formula	symmetry	theory	result
Sc2P	R-3m, no. 166	DFT (r2SCAN)	density ρ 3.06 g/cm3; cohesive energy of the solid 4.88 eV/atom; DOS at the Fermi level 0.82 per eV per atom
(ClO2F)4(Cl2)	P-1	r2SCAN+rVV10	density ρ 2.25 g/cm3; energy relative to the most stable decomposition products 13 meV per atom; cohesive energy of the solid 2.19 eV/atom
Na2BaCdP2	Pmc2_1, no. 26	r2SCAN+rVV10	density ρ 3.94 g/cm3; cohesive energy of the solid 2.88 eV/atom
Mn6Ru2Ag	I4/mmm, no. 139	DFT (r2SCAN)	density ρ 8.22 g/cm3; cohesive energy of the solid 3.96 eV/atom; DOS at the Fermi level 0.63 per eV per atom